Task: estimate the GGA-PBE result for TaNbV2O10 [Amm2] (remark: doubtful).
Answer: effective mass of electrons 1.15 m_0

Task: estimate the PET-OMAD-S (machine-learned potential) result for tetragonal CoNiAl2 [No. 123] (remark: without LO-TO splitting).
Answer: maximum zone-center phonon frequency (no LO-TO splitting) 373 cm^-1

Task: estimate the MS2 result for monoclinic Ga3Al3As2Sb4 [No. 8] (-0.8% biaxial strain in the (100) plane).
Answer: effective mass of electrons 0.14 m_0

Q: What does GGA-PBEsol give for rhombohedral ScInO3 [No. 155]?
A: The a is 5.399 Å, the cell length c is 14.45 Å, the mass per unit volume is 5.674 g/cm^3, the mean nearest-neighbour (NN) spacing is 2.093 Å, the shortest Sc nearest-neighbour distance is 2.066 Å and the longest Sc–X distance (X = first-shell neighbor) is 2.183 Å.